DFT results

With r²SCAN, we obtain for Bi$_{2}$La$_{3}$Se in P$\bar{3}$m1 a single-crystal elastic constant C33 of 82.59 GPa, a single-crystal elastic constant C44 of 47.09 GPa, an isotropic Poisson ratio (VRH) of 0.261, an aggregate compressional wave velocity V$_{P}$ of 3.656 km/s, a transverse sound velocity v$_{t}$ of the polycrystalline aggregate of 2.079 km/s and an elastic-constant Debye temperature T$_{D}$ of 212.4 K.

With r²SCAN, we obtain for AgAl$_{2}$LiS$_{4}$ in I$\bar{4}$ a single-crystal elastic constant C33 of 74.62 GPa, a single-crystal elastic constant C44 of 33.14 GPa, an isotropic Poisson ratio (VRH) of 0.323, an aggregate compressional wave velocity V$_{P}$ of 5.452 km/s, a transverse sound velocity v$_{t}$ of the polycrystalline aggregate of 2.791 km/s and an elastic-constant Debye temperature T$_{D}$ of 339.9 K.

With GGA-PBEsol, we obtain for As$_{4}$Cd$_{2}$GeSn in I$\bar{4}$2m a single-crystal elastic constant C33 of 82.67 GPa, a single-crystal elastic constant C44 of 31.99 GPa, an isotropic Poisson ratio (VRH) of 0.320, an aggregate compressional wave velocity V$_{P}$ of 3.971 km/s, a transverse sound velocity v$_{t}$ of the polycrystalline aggregate of 2.043 km/s and an elastic-constant Debye temperature T$_{D}$ of 228.6 K.

Calculations on YRhAl4Ge2 in R-3m with GGA-PBEsol yield a single-crystal elastic constant C33 of 162.2 GPa, a single-crystal elastic constant C44 of 59.08 GPa, an isotropic Poisson ratio (VRH) of 0.272, an aggregate compressional wave velocity V$_{P}$ of 5.752 km/s, a transverse sound velocity v$_{t}$ of the polycrystalline aggregate of 3.221 km/s and an elastic-constant Debye temperature T$_{D}$ of 401.0 K.

With N12, we obtain for infinite-layer CuO$_{2}$Sr a single-crystal elastic constant C33 of 175.7 GPa, a single-crystal elastic constant C44 of 50.86 GPa, an isotropic Poisson ratio (VRH) of 0.259, an aggregate compressional wave velocity V$_{P}$ of 5.994 km/s, a transverse sound velocity v$_{t}$ of the polycrystalline aggregate of 3.420 km/s and an elastic-constant Debye temperature T$_{D}$ of 481.1 K.

With GGA-PBEsol, we obtain for AgMgRbTe$_{2}$ in I$\bar{4}$m2 a single-crystal elastic constant C33 of 35.82 GPa, a single-crystal elastic constant C44 of 7.98 GPa, an isotropic Poisson ratio (VRH) of 0.298, an aggregate compressional wave velocity V$_{P}$ of 2.717 km/s, a transverse sound velocity v$_{t}$ of the polycrystalline aggregate of 1.458 km/s and an elastic-constant Debye temperature T$_{D}$ of 154.7 K.

With r²SCAN, we obtain for InNb$_{6}$S$_{8}$ in P3 a single-crystal elastic constant C33 of 237.9 GPa, a single-crystal elastic constant C44 of 70.33 GPa and an isotropic Poisson ratio (VRH) of 0.235.

Calculations on As$_{4}$GeMgSiZn in I$\bar{4}$ with GGA-PBEsol yield a single-crystal elastic constant C33 of 90.07 GPa, a single-crystal elastic constant C44 of 42.81 GPa, an ω$_{max}$(Γ) of the simulation cell of 373.1 cm-1, a mixing energy relative to Zn$_{2}$GeSiAs$_{4}$ and Mg$_{2}$GeSiAs$_{4}$ in the I$\bar{4}$ structure of 14.57 meV atom⁻¹, an isotropic Poisson ratio (VRH) of 0.289 and an aggregate compressional wave velocity V$_{P}$ of 4.935 km/s.

Calculations on Hf6FeNi in I4/mmm with GGA-PBEsol yield a single-crystal elastic constant C33 of 179.8 GPa, a single-crystal elastic constant C44 of 60.89 GPa, an isotropic Poisson ratio (VRH) of 0.316, an aggregate compressional wave velocity V$_{P}$ of 3.909 km/s, a transverse sound velocity v$_{t}$ of the polycrystalline aggregate of 2.030 km/s and an elastic-constant Debye temperature T$_{D}$ of 257.1 K.

With GGA-PBEsol, we obtain for La$_{2}$PSb$_{2}$Sc$_{2}$ in I4/mmm a single-crystal elastic constant C33 of 158.8 GPa, a single-crystal elastic constant C44 of 19.14 GPa, an isotropic Poisson ratio (VRH) of 0.269, an aggregate compressional wave velocity V$_{P}$ of 4.564 km/s, a transverse sound velocity v$_{t}$ of the polycrystalline aggregate of 2.567 km/s and an elastic-constant Debye temperature T$_{D}$ of 283.9 K.

Calculations on AgAuCa$_{6}$ in I4/mmm with GGA-PBEsol yield a single-crystal elastic constant C33 of 36.80 GPa, a single-crystal elastic constant C44 of 15.68 GPa, an isotropic Poisson ratio (VRH) of 0.284, an aggregate compressional wave velocity V$_{P}$ of 3.542 km/s, a transverse sound velocity v$_{t}$ of the polycrystalline aggregate of 1.944 km/s and an elastic-constant Debye temperature T$_{D}$ of 204.2 K.

Calculations on CuY$_{3}$Zn$_{2}$ in P4/mmm with GGA-PBEsol yield a single-crystal elastic constant C33 of 102.3 GPa, a single-crystal elastic constant C44 of 39.61 GPa, an isotropic Poisson ratio (VRH) of 0.289, an aggregate compressional wave velocity V$_{P}$ of 4.386 km/s, a transverse sound velocity v$_{t}$ of the polycrystalline aggregate of 2.388 km/s and an elastic-constant Debye temperature T$_{D}$ of 286.6 K.

Calculations on ScSe$_{3}$Si in R$\bar{3}$ with rVV10 yield a single-crystal elastic constant C33 of 37.58 GPa, a single-crystal elastic constant C44 of 9.10 GPa and an isotropic Poisson ratio (VRH) of 0.259.

Calculations on LaAuAsH in P3m1 with GGA-PBEsol yield a single-crystal elastic constant C33 of 105.5 GPa, a single-crystal elastic constant C44 of 56.79 GPa, an isotropic Poisson ratio (VRH) of 0.267, an aggregate compressional wave velocity V$_{P}$ of 4.028 km/s, a transverse sound velocity v$_{t}$ of the polycrystalline aggregate of 2.270 km/s and an elastic-constant Debye temperature T$_{D}$ of 286.6 K.

With GGA-PBEsol, we obtain for Al$_{4}$IrNi$_{2}$Rh in R$\bar{3}$m a single-crystal elastic constant C33 of 352.1 GPa, a single-crystal elastic constant C44 of 40.07 GPa, an isotropic Poisson ratio (VRH) of 0.410, an aggregate compressional wave velocity V$_{P}$ of 5.382 km/s, a transverse sound velocity v$_{t}$ of the polycrystalline aggregate of 2.103 km/s and an elastic-constant Debye temperature T$_{D}$ of 304.6 K.

Calculations on CaGe$_{2}$P$_{2}$ in R$\bar{3}$m with rVV10 yield a single-crystal elastic constant C33 of 59.53 GPa, a single-crystal elastic constant C44 of 40.65 GPa and an isotropic Poisson ratio (VRH) of 0.204.

With GGA-PBEsol, we obtain for Al$_{2}$HfPd$_{3}$ in P$\bar{3}$m1 a single-crystal elastic constant C33 of 204.3 GPa, a single-crystal elastic constant C44 of 40.82 GPa, an isotropic Poisson ratio (VRH) of 0.400, an aggregate compressional wave velocity V$_{P}$ of 4.691 km/s, a transverse sound velocity v$_{t}$ of the polycrystalline aggregate of 1.916 km/s and an elastic-constant Debye temperature T$_{D}$ of 259.4 K.

With GGA-PBEsol, we obtain for Ca2RuZn6 in P-3m1 a single-crystal elastic constant C33 of 107.0 GPa, a single-crystal elastic constant C44 of 34.24 GPa, an isotropic Poisson ratio (VRH) of 0.324, an aggregate compressional wave velocity V$_{P}$ of 4.284 km/s, a transverse sound velocity v$_{t}$ of the polycrystalline aggregate of 2.186 km/s and an elastic-constant Debye temperature T$_{D}$ of 280.8 K.

With GGA-PBEsol, we obtain for Cl$_{6}$NbRb in R$\bar{3}$ a single-crystal elastic constant C33 of 28.01 GPa, a single-crystal elastic constant C44 of 6.93 GPa, an isotropic Poisson ratio (VRH) of 0.279, an aggregate compressional wave velocity V$_{P}$ of 2.538 km/s, a transverse sound velocity v$_{t}$ of the polycrystalline aggregate of 1.406 km/s and an elastic-constant Debye temperature T$_{D}$ of 155.4 K.

With GGA-PBEsol, we obtain for BiCa$_{2}$Pd$_{3}$ in R$\bar{3}$m a single-crystal elastic constant C33 of 149.8 GPa, a single-crystal elastic constant C44 of 24.56 GPa and an isotropic Poisson ratio (VRH) of 0.331.

With GGA-PBEsol, we obtain for LaZr$_{8}$ in I4/mmm a single-crystal elastic constant C33 of 102.5 GPa, a single-crystal elastic constant C44 of 46.55 GPa, an isotropic Poisson ratio (VRH) of 0.351, an aggregate compressional wave velocity V$_{P}$ of 4.129 km/s, a transverse sound velocity v$_{t}$ of the polycrystalline aggregate of 1.978 km/s and an elastic-constant Debye temperature T$_{D}$ of 232.5 K.

Calculations on La6IrSn2 in P-62m with GGA-PBEsol yield a single-crystal elastic constant C33 of 69.56 GPa, a single-crystal elastic constant C44 of 25.31 GPa, an isotropic Poisson ratio (VRH) of 0.343, an aggregate compressional wave velocity V$_{P}$ of 3.193 km/s, a transverse sound velocity v$_{t}$ of the polycrystalline aggregate of 1.562 km/s and an elastic-constant Debye temperature T$_{D}$ of 168.4 K.

Calculations on BaNaNb$_{2}$O$_{6}$ in P4/mmm with GGA-PBEsol yield a single-crystal elastic constant C33 of 385.4 GPa, a single-crystal elastic constant C44 of 83.52 GPa and an isotropic Poisson ratio (VRH) of 0.266.

Calculations on NTaW in P31m with GGA-PBEsol yield a single-crystal elastic constant C33 of 455.4 GPa, a single-crystal elastic constant C44 of 181.9 GPa, an isotropic Poisson ratio (VRH) of 0.305, an aggregate compressional wave velocity V$_{P}$ of 5.589 km/s, a transverse sound velocity v$_{t}$ of the polycrystalline aggregate of 2.959 km/s and an elastic-constant Debye temperature T$_{D}$ of 423.0 K.